Calculated properties

- thermal ALD of Rh on Rh(111) from RhF6, then CH3CH(CH3)OH, doses: 10 Pa for 2 s then 100 Pa for 10 s, with 5 s purges: a mean-field microkinetic model on optB88-vdW//rev-vdW-DF2 (worse than guessing on published processes) (remark: this model missed its lab check; saturation is unsure, as dense layers rebuild the surface; no growth of Rh, with solid RhF3 favoured; that may be false, as this functional puts deposition too far uphill) net Rh GPC at 100 °C 0.00 atoms/nm², net Rh GPC at 200 °C 0.00 atoms/nm², net Rh GPC at 300 °C 0.00 atoms/nm², net Rh GPC at 400 °C 0.00 atoms/nm²
- RuAl [Pm-3m], free-standing 0.78 nm thick (111) film, 9 atomic layers, both faces Al-terminated, with 6.5 O atoms/nm² adsorbed in an ordered layer on the top face, 300 K, current along [10-1], by projection on atomic spheres: DFT (r2SCAN) fraction of the ballistic conductance carried by layer 6 from the top (Ru) 13.9 %, fraction of the ballistic conductance carried by layer 7 from the top (Al) 1.1 %, fraction of the ballistic conductance carried by layer 8 from the top (Ru) 33.4 %, fraction of the ballistic conductance carried by layer 9 from the top (Al) 3.7 %
- clean Mo(110) surface, I atom (bonded to Hf, and to Mo of the surface) of intact adsorbed HfI4, at a coverage of 0.89/nm²: r²SCAN on r²SCAN+rVV10 geometries (remark: partly dissociated, with a bond stretched by over 18%) ground-state q_Bader(I) -0.56 e, Bader atomic charge q(I) in the core-hole final state, hole charge counted -0.08 e, change in adsorbate Bader electron population from the ground state to the core-hole state (overestimates electron transfer) 0.73
- missing O atom near the interface of amorphous SiO₂ with amorphous InGaZnO₄, atomistic model 2, 5.3 Å into the amorphous SiO2 from interface 2, total charge +1, reaction: among the atoms of Si-H-Si, a step that breaks O-Si and Si-H and forms Si-Si and O-H: HISS + transition-state theory with a kT/h prefactor (remark: one path at one site in one model; a more direct path may be much lower; an end point may not be fully relaxed; may include a change elsewhere in the stack; more than one step, with one saddle converged; the products have a lower arrangement; not checked against measurements) common logarithm of the zero-point-corrected back-reaction rate in s⁻¹ at 125 °C -6.9, common logarithm of the zero-point-corrected back-reaction rate in s⁻¹ at 400 °C 1.4
- clean Cu(111) surface, reaction HfCl4 → HfCl3* + Cl* at a full inhibitor layer of 2,2,6,6-tetramethyl-3,5-heptanedione (enol) (bound by Hthd → C11H19O2* + ½ H2; 1.3 per nm²), less one molecule per cell,, cell footprint 1.48 nm², gas pressure set to 10 Pa: transition-state theory on r²SCAN+rVV10 (remark: not checked against measurements; with estimated vibrations) Arrhenius activation energy at 250 °C, relative to the adsorbed state 0.17 eV, log10 of the prefactor of the reaction from the adsorbed state in s⁻¹ at 250 °C 13.1, base-10 logarithm of the unimolecular rate constant from the adsorbed state in s⁻¹ at 250 °C 11.4, decadic logarithm of the reverse reaction rate constant, k in s⁻¹, at 250 °C 11.2, log10(forward TOF / s⁻¹) at 250 °C, without the back reaction 4.1
- beta-silicon nitride, carbon-boron pair (CSi–BSi), charge +1, spin 1, about Cs symmetry, nucleus: Si with 4 N at 1.70 to 1.81 Å, 1.81 Å from the atom with the most spin: DD-PBE0 on HSE06 geometries (remark: the isotropic part lacks core polarization) Si-29 contact hyperfine constant 21.3 MHz, anisotropic ²⁹Si hyperfine constant b (A∥ = a + 2b) 0.63 MHz
- amorphous In-Zn oxide (In:Zn = 5:1), In atom (bonded to 6 O; 3.56 Å from the defect) at interstitial H (charge -1; as a hydroxyl; nearest metals In at 2.7 Å, In at 2.8 Å, In at 2.8 Å, In at 2.8 Å and In at 2.9 Å): DFT (r2SCAN) (remark: not checked against measurements; a learned potential made the glass; metals trap two of the electrons, and in HSE06 such forms are almost never as stable as charge +1; includes a lasting rearrangement of the glass; without the cell's charged background, about 0.2 eV higher per unit of positive charge; with the core hole its sign may differ) In 1s XPS binding energy shift (initial-state approximation) referenced to the mean of all In sites in the defect-free film -0.09 eV, initial-state In 1s core-level shift (CLS) from the same atom's binding energy in the pristine structure 0.07 eV
- gaseous RhF(NH2), name: amidofluororhodium: B2GP-PLYP-D3(BJ)//ωB97X-D3(BJ) (remark: not checked against measurements; a ground state's spin is unsure; spin-contaminated) AIE 9.25 eV
- the gas-phase dissociative electron attachment e⁻ + HfO2 → HfO⁻ + O: PBE0-D3(BJ)//ωB97X-D3(BJ) (remark: not checked against measurements) thermochemical threshold Eth(0 K) 4.74 eV
- HfZrO4 [Pc], Mn on Hf's site, net spin 2 μB at charge +1 and 3 μB at charge 0: DFT (r2SCAN) (remark: the spin is unsure; may be a broken-symmetry spin state) generalized coordinate change ΔQ, charge states +1/0 2.70 amu^½ Å, maximum displacement of any atom between the q = +1 and q = 0 geometries 0.15 Å
- unpassivated AlN(101̄0) surface, reaction Hf(NMe2)4 → Hf(NMe2)3* + NMe2* (dissociative adsorption), 0.93 nm² surface cell: r²SCAN+rVV10 d(Hf-N) of the new bond, product 2.19 Å, d(N-Al) of the new bond, product 2.18 Å
- single calcium adatom on suspended monolayer NbS₂ (1H polytype) without defects: RPBE on rev-vdW-DF2 geometries (remark: not checked against measurements) energy barrier for passing through the monolayer from the landing site 4.84 eV